DFT results

[r2SCAN] double perovskite Pb2MgTeO6 (R-3): calculated band gap = 3.24 eV
[r2SCAN] CaIrGe3 (I4mm): density = 7.67 g/cm³, energy above competing phases = 1 meV/atom, cohesive energy = 4.70 eV/atom, states at Fermi level = 0.32 per eV per atom
[r2SCAN] Cu2Si3P5 (I-4m2): magnetic moment = 0.00 μB/atom
[PBEsol] LiYCu4 (F-43m): magnetic moment = 0.00 μB/atom
[r2SCAN+rVV10] CuGaCl4 (P-42c): magnetic moment = 0.00 μB/atom
[the learned potential PET-MAD, at its own relaxed structure and not DFT's] BiMgO3 (R-3): volume, as a learned potential alone relaxes it = 13.42 Å³ per atom, formation energy, as a learned potential alone relaxes it = -1.762 eV per atom, energy above rivals, as a learned potential alone relaxes it = 91 meV per atom
[r2SCAN] SrPd2P2 (I4/mmm): formation energy = -0.91 eV/atom
[r2SCAN] Lu6NiCu5Si6 (P-62m): width of the hyperbolic range of photon energy = 0.00 eV, chroma C* = 20, lightness L* = 79, redness a* = 1, yellowness b* = 20, least plasma energy over polarisations = 2.22 eV
[an independent-particle absorption spectrum (r2SCAN, shifted to HSE06's gap)] beta-stannous pyrophosphate: birefringence at 589 nm = 0.056, refractive index at 589 nm = 1.84, calculated height of the onset of absorption above the band gap = 0.34 eV
[HSE06] mercury tungstate (HgWO4) (C2/c): electronic permittivity = 4.15, lowest optical vibration at Γ = 54 cm⁻¹, highest vibration at Γ, with the longitudinal shift = 993 cm⁻¹
[HSE06] TlNbO3 (C2/c): calculated band gap = 1.64 eV
[PBE] Co2Ir (Pnma): magnetic moment = 1.09 μB/atom
[PBEsol] MgZr3N (Pm-3m): phonon-limited resistivity at 300 K along the best direction = 27.76 μΩ cm, ratio of the highest to the lowest resistivity by direction = 1.00, phonon-limited resistivity at 77 K by Ziman's formula = 4.09 μΩ cm, rise of the phonon-limited resistivity with temperature at 300 K = 0.38 % per K, Drude lifetime of the electrons at 300 K = 13.2 fs, plasma energy in PBEsol = 3.65 eV
[r2SCAN] chalcopyrite CuAlS2 (I-42d): density = 3.49 g/cm³, energy above competing phases = -63 meV/atom [experiment: density = 3.45 g/cm³]
[r2SCAN] Rh2Pd2Be3Al (P4/mmm): resistivity at 300 K = 4.7 μΩ cm
[r2SCAN+rVV10 with independent particles and HSE06's gap] SrP (P-62m): electronic permittivity by independent particles = 6.77, spread of the onset of absorption between polarisations = 0.14 eV, limiting solar efficiency of a film 500 nm thick = 12.6 %, absorption coefficient at 589 nm = 2.55 per μm
[r2SCAN, averaged at 300 K] chalcopyrite manganese germanium diarsenide: mean hole mass = 0.99 mₑ
[r2SCAN] CaMnZnP2 (P2_1/m): volume = 19.2 Å³/atom
[derived from r2SCAN and from Eliashberg theory (on PBEsol's linear response)] L12 Zr3Al: thermodynamic critical field at 0 K = 4 mT
[r2SCAN] Mg2Au2Sn (P-3m1): width of the hyperbolic range of photon energy = 0.00 eV, chroma C* = 4, lightness L* = 85, redness a* = -4, yellowness b* = -1, least plasma energy over polarisations = 4.13 eV
[G0W0 with spin-orbit coupling] Tl3InCl4 (R-3m): calculated band gap = 2.86 eV
[r2SCAN] HfFeC2 (Amm2): bulk modulus = 238 GPa
[r2SCAN] Ti2NbW3O7 (P4mm): density = 9.79 g/cm³, energy above competing phases = 455 meV/atom, cohesive energy = 6.56 eV/atom, states at Fermi level = 0.48 per eV per atom
[r2SCAN] K2TeCl4 (P4/mmm): calculated Kane energy of the transition across the least direct gap = 0.00 eV
[r2SCAN] TaMn2B4 (Immm): magnetic moment = 0.66 μB/atom
[r2SCAN] yttrium trihydride (YH3) (P6_3/mmc): magnetic moment = 0.00 μB/atom
[linear response in PBEsol] NbBi4 (P4/mcc): electron-phonon coupling λ = 0.56
[r2SCAN] ScZrGaN (P6_3mc): volume = 15.9 Å³/atom
[a learned potential, harmonic, on a structure that the potential relaxed and DFT didn't] LiCa2IrN2 (Pmmm): lowest optical phonon at Γ (negative if imaginary) by a learned potential = 85 cm⁻¹, highest phonon at Γ without the LO shift by a learned potential = 973 cm⁻¹, lowest phonon among the waves that double the cell (negative if imaginary) by a learned potential = 39 cm⁻¹, most imaginary phonon (negative, or 0 if there is none) by a learned potential = 0 cm⁻¹, top of the phonon spectrum by a learned potential = 1064 cm⁻¹, mean phonon frequency by a learned potential = 309 cm⁻¹
[r2SCAN+rVV10, from the optical spectrum] MgZr2CF4 (R-3m): plasma energy of the free electrons = 3.72 eV
[PBE against the same structure] anti-CdI2-type dititanium oxide, compare: structure: energy in PBE above the lower structure in its try's report = 17 meV per atom
[r2SCAN+rVV10] BaInPbH (R3m): density = 6.83 g/cm³, energy above competing phases = 62 meV/atom, cohesive energy = 3.07 eV/atom, states at Fermi level = 0.09 per eV per atom